{"compound": "CH3CHCH2N(CH3)CH3(a) → CH3N(CH3)CH2CHCH2(a) + H(a) on NiSi(111)-Ni/Si", "method": "RPBE//rev-vdW-DF2", "remark": "not checked against measurements", "energy of reaction with all species adsorbed separately [eV]": 0.04}
{"compound": "Al(CH3)2Cl(ads) → Al(CH3)Cl(ads) + CH3(ads) on Mo(321)", "method": "rev-vdW-DF2", "remark": "this method puts whole depositions too far uphill", "energy of reaction with all species adsorbed separately [eV]": -0.55}
{"compound": "a-SiO2 slab with 4.1 surface OH per nm²", "system": "reaction [C2H3O2]* + HfCp(NMe2)3 → NMe2* + [C2H3O2]Hf(C5H5)(NMe2)2 (HfCp(NMe2)3 = (cyclopentadienyl)tris(dimethylamido)hafnium) at a full inhibitor layer of acetic acid (bound by AcOH + OH* → C2H3O2* + H2O; 3.4 per nm²), surface cell area 1.45 nm²", "method": "optB88-vdW//r²SCAN+rVV10", "remark": "not checked against measurements; one patch of a glass that a learned potential made; the slab has a lower form", "reaction energy with the products still adsorbed, referenced to the separated reactants [eV]": -1.64}
{"compound": "a-Al2O3 slab with 7.2 surface OH per nm²", "system": "reaction O-H* + Ru(EtCp)2 → O-Ru(EtCp)* + EtCpH (Ru(EtCp)2 = bis(ethylcyclopentadienyl)ruthenium) at a full inhibitor layer of acetic acid (bound by AcOH + OH* → C2H3O2* + H2O; 5.4 per nm²), less one molecule per cell,, surface cell area 1.11 nm²", "method": "ωB97M-V//r²SCAN+rVV10", "remark": "not checked against measurements; one patch of a glass that a learned potential made; the reference layer relaxed to a lower form; the slab has a lower form", "reaction energy with the products still adsorbed, referenced to the separated reactants [eV]": 1.04, "overall energy change of reaction from isolated reactants to isolated products [eV]": 1.85}
{"compound": "the reaction Mo(cyclo[CCHCHCHCHCH])(C6H6)* → Mo(C6H6)* + cyclo[CCHCHCHCHCH]* on Si-terminated tetragonal MoSi2(112)", "method": "r²SCAN+rVV10//rev-vdW-DF2", "remark": "this method puts whole depositions too far uphill", "energy of reaction with all species adsorbed separately [eV]": -1.63}
{"compound": "reaction Ru(Me-amd)2(CO)2* → Ru(CH3NC(CH3)NCH2)(Me-amd)(CO)2* + H* on Ru(10-15)", "system": "Me-amd: N,N'-dimethylacetamidinate", "method": "rev-vdW-DF2", "remark": "this method puts whole depositions too far uphill", "energy of reaction with all species adsorbed separately [eV]": -0.29}
{"compound": "CH2CC* → CHCC* + H* on Ni(111)", "method": "optB88-vdW//rev-vdW-DF2", "remark": "not checked against measurements", "energy of reaction with all species adsorbed separately [eV]": 0.22}
{"compound": "CH2C(O)CHC(O)O* → CH2C(O)CHCO* + O* on Cu(111)", "method": "optB88-vdW//rev-vdW-DF2", "remark": "not checked against measurements", "energy of reaction with all species adsorbed separately [eV]": 0.95}
{"compound": "otherwise H-terminated Si(111)", "system": "reaction CH3* + H* → CH4(g) (recombinative desorption) at two neighbouring top atoms (Si-CH3 and Ge-H), 1.15 nm² supercell", "method": "HSE06-D3(BJ)//r²SCAN+rVV10", "remark": "not checked against measurements; a state with two lone dangling bonds may have a lower, spin-polarized form", "reaction energy to the separated products [eV]": 1.87, "reaction energy to the adsorbed products, before desorption [eV]": 1.73, "E_des of the gaseous product [eV]": 0.13}
{"compound": "amorphous Si3N4 with 4.3 NH2 and 4.3 NH per 100 Å² of surface", "system": "reaction N-H* + SiH3(nBu) → N-SiH2(nBu)* + H2 (SiH3(nBu) = butylsilane), surface cell area 1.16 nm²", "method": "optB88-vdW//r²SCAN+rVV10", "remark": "not checked against measurements; its edge-sharing tetrahedra may be unusually reactive; one patch of a glass that a learned potential made; the slab has a lower form", "reaction energy with the products still adsorbed, referenced to the separated reactants [eV]": -1.10, "overall energy change of reaction from isolated reactants to isolated products [eV]": -1.02, "product desorption energy [eV]": 0.08}
{"compound": "AlBrCl(a) → AlCl(a) + Br(a) on Al3Sc(111)-Al/Sc", "method": "r²SCAN+rVV10//rev-vdW-DF2", "remark": "this method puts whole depositions too far uphill", "energy of reaction with all species adsorbed separately [eV]": -0.22}
{"compound": "a-SiC:H with 42 at.% H (modeled as Si40C44H60)", "system": "reaction Si-Si + NH3 → Si-NH2 + H-Si of one molecule with one Si-Si bond, minimum encountered when sampling such bonds", "method": "r²SCAN+rVV10", "remark": "this method missed its lab check on reaction energies; the glass is a bond-switching model", "Δ_rE relative to the infinitely separated molecule and glass, negative if exoergic [eV]": -0.38}